DFT results

keatite (SiO2)
functional: HSE
calculated widest gap near the Fermi level: 7.568 eV
calculated gap between filled and empty levels: 7.568 eV
lab value: SiO2 (phase not stated): band gap 9.0 eV (indirect)

InPO4 in I41/amd, Cd at the In position, 1 out of 6
functional: r2SCAN+D3(BJ)-ATM
remark: doubtful: it includes the strain energy of another functional's geometry
substitution energy: 3.39 eV

ZrBrCl, neutral Zr vacancy in a sheet, calculated in a cell of 36 atoms
functional: HSE
remark: doubtful: the run may have ended in a false, metastable or unconverged electronic or spin state
electron affinity: 4.44 eV

AlGa5As4Sb2 in P3m1, Si at the Sb position (next to 4 Ga), 1 out of 8
functional: rev-vdW-DF2
remark: doubtful: it includes the strain energy of another functional's geometry
substitution energy: 0.23 eV

InPtY2 (110) surface in P4/mmm, 12.5 Å thick layer
functional: HSE
remark: doubtful: it includes the strain energy of another functional's geometry
surface energy: 0.98 J/m2

PtTi2 in I4/mmm
functional: PET-MAD-S 1.6 (machine-learned potential)
elastic constant C44: 90.03 GPa
Poisson's ratio (Hill average): 0.311
longitudinal speed of sound in a polycrystal: 4.730 km/s
transverse speed of sound in a polycrystal: 2.475 km/s
elastic Debye temperature: 328.1 K

SnVS2Se2 in P-3m1, Al at the Sn position, 1 out of 4
functional: r2SCAN+D3(BJ)
lattice constant a: 3.521 Å
lattice constant c: 11.55 Å
mean distance from the doped site to its 6 nearest neighbours: 2.422 Å
change in volume per atom: -5.246 %

Nb6CP2 in C2/m, Ta at the Nb position (14-fold site), 1 out of 18
functional: HSE
density of states within about 0.4 eV of the Fermi level: 0.348 states/eV per atom